Calculated properties

PBE predicts that HfPtSi (space group Pnma, no. 62) has an enthalpy of formation of -1.10 eV per atom.
PBE gives a sheet of PbSnS2 (space group P21/m) (2 layers) an ionisation energy of 3.78 eV.
PBE predicts that the Pb_Tl defect in CsTlClBr (space group P4mm, no. 99) (substituted fraction x = 1/8) has an a-axis length of 4.849 Å, a lattice parameter c of 7.262 Å and a change in average atomic volume of -0.935 %.
RPBE predicts that Sr2ZrTiO6 (space group Fm-3m) has a theoretical bandgap energy of 2.34 eV.
PBE predicts that L10 NiCu has an a-axis length of 2.508 Å, a lattice parameter c of 3.609 Å, a density of 8.938 g/cc, a mean distance to the closest neighbouring atom of 2.508 Å and a shortest nearest-neighbor distance of 2.508 Å.
PBE gives CaLa5 (space group C2/m) a near-Fermi-level density of states (DOS, window half-width ≈ 0.2 eV) of 1.668 states/eV per atom.
HSE06@PBE predicts that a freestanding sheet of Ga2TeSe (space group P3m1, no. 156) (number of layers: 3) (remark: doubtful) has an ionisation energy of 5.49 eV.
r²SCAN gives fcc nickel(111) surface (8.1 Å thin film) a surface energy per unit area of 2.12 J/m2. In experiments on Ni (Fm-3m), the mean surface energy is 1.73 J/m².
PBE predicts that the neutral V_O defect (site 1 of 4) in monoclinic lanthanum tantalate (24-atom supercell) has a theoretical largest energy gap near the Fermi level of 2.946 eV and a theoretical highest occupied to lowest unoccupied eigenvalue gap of 0.463 eV.
PBEsol predicts that the Pb_Bi defect in bismuth oxyselenide (space group I4/mmm, no. 139) (dopant: Pb, 10%) has an a-axis length of 3.874 Å, a lattice parameter c of 12.21 Å, an average distance from the dopant site to its 4 nearest neighbors of 2.429 Å and a change in average atomic volume of 0.524 %.
PBEsol predicts that a (010) thin film of Zn2Al3 (parent-cubic {110} orientation, thickness of about 14 Å, with replacement of the outermost aluminum by gallium) has a work function of 4.24 eV.
MS2 gives hcp titanium(0001) surface (18.3 Å thin film) a near-Fermi-level density of states (DOS, window half-width ≈ 0.2 eV) of 1.208 states/eV per atom.
LAK gives trigonal tellurium(0001) surface (space group P3_221, no. 154) (10.0 Å thin film) a work function of 4.91 eV. When Te (A8, P3121) is measured, the work function is 4.73 eV (thermionic).
PET-OMat-S (machine-learned potential) gives Sr7Mg (space group P-6m2, no. 187) an enthalpy of formation of 0.05 eV per atom.
PET-OMat-S+D3(BJ) (machine-learned potential) predicts that InAl3AsSb3 (space group R3m, no. 160) has an elastic stiffness coefficient c44 of 22.96 GPa, a Poisson's ratio from the Hill-averaged bulk and shear moduli of 0.290 and a theoretical Vickers hardness (Hv, empirical model) of 3.841 GPa.
LDA predicts that InGa2AlAs4 (space group P-4m2, no. 115) has a theoretical largest energy gap near the Fermi level of 0.326 eV and a theoretical highest occupied to lowest unoccupied eigenvalue gap of 0.326 eV.
PET-OMat-S (machine-learned potential) gives the Ge_Ga defect in Ga4As3P (space group P-43m, no. 215) (substituted fraction x = 1/16) an energy of substitution of 0.99 eV.
SCAN gives silicon carbide (space group P6_3/mmc, no. 194) (remark: doubtful) a near-Fermi-level density of states (DOS, window half-width ≈ 0.4 eV) of 0.075 states/eV per atom.
PBE+D3(BJ) gives a freestanding sheet of PtAsBr (space group P3m1, no. 156) (1 monolayer) a theoretical bandgap energy of 1.61 eV.
PBE+D3(BJ) gives a freestanding sheet of ZnSiCS (space group R3m, no. 160) (number of layers: 2) a near-Fermi-level density of states (DOS, window half-width ≈ 0.2 eV) of 0.237 states/eV per atom.
r²SCAN gives Al3GaAs2Sb2 (space group Pm, no. 6) a density of 4.336 g/cc, a mean distance to the closest neighbouring atom of 2.526 Å, an a-axis length of 7.255 Å, a unit cell dimension b of 4.191 Å, a lattice parameter c of 13.92 Å and an interaxial angle β in the conventional cell of 100.0 degrees.
MACE-MPA-0 (machine-learned potential) predicts that Heusler Ni2MnIn(110) surface (8.4 Å thin film) has a surface energy per unit area of 1.26 J/m2.
SevenNet-0 (machine-learned potential) predicts that the neutral V_N defect in willemite-II silicon nitride (28-atom cell, N-rich growth conditions) has a formation energy E_f of 5.14 eV.
PW91 gives AgS (space group C2/c, no. 15) a V/N of 20.6 Å^3/atom.
PBEsol gives hexagonal-diamond germanium(0001) surface (H-capped slab of thickness 13.2 Å) an EA of 4.19 eV.
PBE gives Sc4AlInN6 (space group C2/m, no. 12) a V/N of 11.3 Å^3/atom.
PBEsol predicts that ferroelectric lithium niobate(11-20) surface (space group R3c, no. 161) (10.3 Å thin film) has an ionisation energy of 6.98 eV.
PBE predicts that the neutral I_i defect in CsCl-type cesium iodide (space group Pm-3m, no. 221) (32-atom supercell) has a theoretical largest energy gap near the Fermi level of 2.084 eV and a theoretical highest occupied to lowest unoccupied eigenvalue gap of 0.250 eV. Experiment gives CsI (B2 (CsCl type), Pm-3m) a band gap of 6.4 eV (at zero pressure).
SevenNet-0 (machine-learned potential) gives the neutral V_Hf defect in Hf2Pd (space group I4/mmm, no. 139) (27-atom cell, Hf-rich growth conditions) a formation energy E_f of 2.48 eV.
LDA gives half-Heusler TiPtGe(110) surface (6.2 Å thin film) a surface energy per unit area of 2.29 J/m2.
r²SCAN+D4 gives B4 magnesium oxide(11-20) surface (16.5 Å thin film) a theoretical bandgap energy of 3.87 eV. In the lab, bulk MgO (rock-salt, Fm-3m) shows a band gap of 7.8 eV (approximate).
PBEsol gives the neutral V_W defect in hexagonal tungsten carbide (space group P-6m2, no. 187) (36-atom supercell) a near-Fermi-level density of states (DOS, window half-width ≈ 0.4 eV) of 0.257 states/eV per atom.